Computed values

With DFT-PBE, we obtain for Ta2CrN3 (space group P-62m) a magnetic moment of 0.26 μB/atom.

Calculations on GdCoAgB2 (space group I-4m2) (under 12 GPa) with DFT-PBEsol yield a magnetic moment of 1.48 μB/atom.

With DFT (LDA), we obtain for MnGa (space group P4/mmm) (in the unit cell of TiGa) a magnetic moment of 1.30 μB/atom.

Calculations on FeNi5 (space group P-3m1) (under 2 GPa) with DFT-PBE yield a magnetic moment of 0.94 μB/atom.

Calculations on Lu3Mn3Ga2Si (space group P-6) (spins ferromagnetic) with PW91 yield a magnetic moment of 0.83 μB/atom.

With DFT (r2SCAN), we obtain for KTi2TaO6 (space group P4mm) (at 5 GPa) (remark: not the ground state) a magnetic moment of 0.17 μB/atom.

With DFT-PBE, we obtain for CrHI (space group P63/mmc) (in the unit cell of VHI) a magnetic moment of 1.33 μB/atom.

With DFT-PBEsol, we obtain for FePtNi6 (space group Cmcm) (+1.5% biaxial strain in the (010) plane, other dimensions held) a magnetic moment of 0.88 μB/atom.

With DFT-PBEsol, we obtain for B20 MnSi (+0.8% uniaxial strain parallel to [111]) a magnetic moment of 0.46 μB/atom. In experiments on unstrained MnSi (B20, P213), the saturation moment per atom is 0.2 μB (spontaneous moment per Mn; helimagnetic in zero field).

Calculations on CoMnAs2 (space group Pmn21) (under 8 GPa) with LAK yield a magnetic moment of 0.99 μB/atom.

With DFT-PBE, we obtain for Hf2WVO8 (space group C2/m) (ε_biax = -3% in the (001) plane) a magnetic moment of 0.25 μB/atom.

With SCAN, we obtain for NiCo2B (space group Pnma) a magnetic moment of 0.77 μB/atom.